[transition-state theory on RPBE with PBEsol's prefactor] lone Pd ad-atom on Pt(110) (remark: the same calculation in r2SCAN+rVV10 missed its lab check on barriers): Γ_hop per path in the easiest direction at 25 °C = 56 s⁻¹, Γ_hop per path in the easiest direction at 100 °C = 7700 s⁻¹, Γ_hop per path in the easiest direction at 250 °C = 2.1e+06 s⁻¹, Γ_hop per path in the easiest direction at 400 °C = 4.8e+07 s⁻¹
[transition-state theory on PBEsol with r²SCAN+rVV10's prefactor] Ru adatom on Pd(2 ML)/Ru(0001), pseudomorphic (remark: not checked against measurements; the added element's arrangement is assumed; only a scale, as the barrier is under 3 kT): Γ_hop per path in the easiest direction at 250 °C = 2.6e+11 s⁻¹, Γ_hop per path in the easiest direction at 400 °C = 4.1e+11 s⁻¹
[transition-state theory on r²SCAN+rVV10] lone Cu ad-atom on Ir(111) (remark: this method missed its lab check on barriers; only a scale, as the barrier is under 3 kT): Γ_hop per path in the easiest direction at 400 °C = 1.3e+11 s⁻¹
[transition-state theory on r²SCAN+rVV10] homoepitaxial Cu adatom on Cu(111) under 3% biaxial compressive strain (remark: not checked against measurements; only a scale, as the barrier is under 3 kT): Γ_hop per path in the easiest direction at 25 °C = 3.9e+11 s⁻¹, Γ_hop per path in the easiest direction at 100 °C = 5.4e+11 s⁻¹, Γ_hop per path in the easiest direction at 250 °C = 7.7e+11 s⁻¹, Γ_hop per path in the easiest direction at 400 °C = 9.5e+11 s⁻¹
[transition-state theory on r²SCAN+rVV10] single Ru adatom on the Ta_0.75Ag_0.25 top layer of Ta(110) (remark: not checked against measurements; the added element's arrangement is assumed): Γ_hop per path in the easiest direction at 25 °C = 6.3e-14 s⁻¹, Γ_hop per path in the easiest direction at 100 °C = 8.9e-09 s⁻¹, Γ_hop per path in the easiest direction at 250 °C = 0.0067 s⁻¹, Γ_hop per path in the easiest direction at 400 °C = 12 s⁻¹
[transition-state theory on HSE06//r²SCAN+rVV10 with r²SCAN+rVV10's prefactor] single Ru adatom supported on a WS₂ monolayer sheet (remark: the same calculation in r2SCAN+rVV10 missed its lab check on barriers): Γ_hop per path in the easiest direction at 25 °C = 0.15 s⁻¹, Γ_hop per path in the easiest direction at 100 °C = 100 s⁻¹, Γ_hop per path in the easiest direction at 250 °C = 190000 s⁻¹, Γ_hop per path in the easiest direction at 400 °C = 1.2e+07 s⁻¹
[transition-state theory on r²SCAN+rVV10 with PBEsol's prefactor] a single Cu adatom on one layer of pseudomorphic Ir on Rh(111) (remark: not checked against measurements; the program warned about an electronic state; the slab's magnetism may be an artefact; the added element's arrangement is assumed): Γ_hop per path in the easiest direction at 25 °C = 4.5e+09 s⁻¹, Γ_hop per path in the easiest direction at 100 °C = 1.6e+10 s⁻¹, Γ_hop per path in the easiest direction at 250 °C = 6.4e+10 s⁻¹
[transition-state theory on r²SCAN+rVV10] single cobalt adatom on cobalt (0001) with a quarter-monolayer nitrogen coverage (remark: not checked against measurements; the added element's arrangement is assumed; the prefactor is assumed, and may be tenfold off): Γ_hop per path in the easiest direction at 25 °C = 0.00014 s⁻¹, Γ_hop per path in the easiest direction at 100 °C = 0.39 s⁻¹, Γ_hop per path in the easiest direction at 250 °C = 3500 s⁻¹, Γ_hop per path in the easiest direction at 400 °C = 590000 s⁻¹
[transition-state theory on r²SCAN+rVV10] lone Mo adatom on an In-doped Mo(110) surface (1/4 of top-layer sites substituted) (remark: not checked against measurements; the added element's arrangement is assumed): Γ_hop per path in the easiest direction at 25 °C = 4.1e-16 s⁻¹, Γ_hop per path in the easiest direction at 100 °C = 2.3e-10 s⁻¹, Γ_hop per path in the easiest direction at 250 °C = 0.00080 s⁻¹, Γ_hop per path in the easiest direction at 400 °C = 3.4 s⁻¹
[transition-state theory on RPBE with PBEsol's prefactor] lone Ru ad-atom on Pd(111) (remark: the same calculation in r2SCAN+rVV10 missed its lab check on barriers; the slab's magnetism may be an artefact; only a scale, as the barrier is under 3 kT): Γ_hop per path in the easiest direction at 250 °C = 2.1e+11 s⁻¹, Γ_hop per path in the easiest direction at 400 °C = 3.7e+11 s⁻¹
[transition-state theory on rev-vdW-DF2 with r²SCAN+rVV10's prefactor] a single Au adatom on TiN(111), with a full layer of NH in the places of the next N (remark: the same calculation in r2SCAN+rVV10 missed its lab check on barriers; an idealized termination; only a scale, as the barrier is under 3 kT): Γ_hop per path in the easiest direction at 25 °C = 2.4e+11 s⁻¹, Γ_hop per path in the easiest direction at 100 °C = 2.9e+11 s⁻¹, Γ_hop per path in the easiest direction at 250 °C = 3.5e+11 s⁻¹, Γ_hop per path in the easiest direction at 400 °C = 3.9e+11 s⁻¹
[transition-state theory on PBEsol with r²SCAN+rVV10's prefactor] Rh on graphene (one adsorbed atom) (remark: the same calculation in r2SCAN+rVV10 missed its lab check on barriers): Γ_hop per path in the easiest direction at 25 °C = 1.1e+06 s⁻¹, Γ_hop per path in the easiest direction at 100 °C = 1.9e+07 s⁻¹, Γ_hop per path in the easiest direction at 250 °C = 5e+08 s⁻¹, Γ_hop per path in the easiest direction at 400 °C = 3.1e+09 s⁻¹
[transition-state theory on PBEsol with r²SCAN+rVV10's prefactor] a single Ru adatom on W(110) under 1.5% of biaxial compression (remark: not checked against measurements): Γ_hop per path in the easiest direction at 25 °C = 0.0018 s⁻¹, Γ_hop per path in the easiest direction at 100 °C = 1.9 s⁻¹, Γ_hop per path in the easiest direction at 250 °C = 5200 s⁻¹, Γ_hop per path in the easiest direction at 400 °C = 420000 s⁻¹
[transition-state theory on r²SCAN+rVV10] lone Cu adatom on 3% biaxially compressed Au(111) (remark: not checked against measurements; only a scale, as the barrier is under 3 kT): Γ_hop per path in the easiest direction at 25 °C = 2.5e+11 s⁻¹, Γ_hop per path in the easiest direction at 100 °C = 3.9e+11 s⁻¹, Γ_hop per path in the easiest direction at 250 °C = 6.7e+11 s⁻¹, Γ_hop per path in the easiest direction at 400 °C = 8.9e+11 s⁻¹
[transition-state theory on rev-vdW-DF2 with r²SCAN+rVV10's prefactor] single Ni adatom on monolayer MoS2 under 1.5% of biaxial tension (remark: the same calculation in r2SCAN+rVV10 missed its lab check on barriers): Γ_hop per path in the easiest direction at 25 °C = 0.24 s⁻¹, Γ_hop per path in the easiest direction at 100 °C = 110 s⁻¹, Γ_hop per path in the easiest direction at 250 °C = 130000 s⁻¹, Γ_hop per path in the easiest direction at 400 °C = 6.3e+06 s⁻¹
[transition-state theory on rev-vdW-DF2 with r²SCAN+rVV10's prefactor] single F adatom on clean AlN(10-10) (remark: the same calculation in r2SCAN+rVV10 missed its lab check on barriers; the prefactor is assumed, and may be tenfold off): Γ_hop per path in the easiest direction at 25 °C = 1.1e+07 s⁻¹, Γ_hop per path in the easiest direction at 100 °C = 2.1e+08 s⁻¹, Γ_hop per path in the easiest direction at 250 °C = 6.1e+09 s⁻¹, Γ_hop per path in the easiest direction at 400 °C = 4e+10 s⁻¹